Simulation summary

[HSE06 on r2SCAN geometries] amorphous InGaZnO4, O atom (neighbours In at 2.10 Å (which has 5 O), In at 2.13 Å (5 O), In at 2.18 Å (6 O); 2.51 Å from the defect) at interstitial H (charge -1; as H on metal; nearest metals Zn at 1.7 Å, Zn at 1.7 Å, Ga at 2.2 Å, In at 2.8 Å and In at 3.0 Å) (remark: such values missed their lab check; a learned potential made the glass; usually not the lowest form at this charge; the sign means little, as η is near 1): ¹⁷O C_Q = -5.86 MHz, asymmetry parameter η of the electric field gradient tensor = 0.96